Within transition-state theory on optB88-vdW//r²SCAN+rVV10, the reaction Hf(NMe2)4 → Hf(NMe2)3* + NMe2* (Hf(NMe2)4 = tetrakis(dimethylamido)hafnium) at a full inhibitor layer of isopropanol (bound by iPrOH → C3H7O* + ½ H2; 3.8 per nm²), less one molecule per cell, on clean Ru(0001) surface (1.57 nm² supercell, gas pressure 10 Pa) (remark: not checked against measurements; no saddle was found; the inhibitors move aside, over an unknown barrier; the product can fall back, so it assumes a further step that takes 1 s; the products lie above the transition state; with estimated vibrations) is found to have a log10(net TOF / s⁻¹) at 150 °C, without competing reactions of -21.7, a log10(net TOF / s⁻¹) at 250 °C, without competing reactions of -21.4 and a log10(net TOF / s⁻¹) at 350 °C, without competing reactions of -21.1.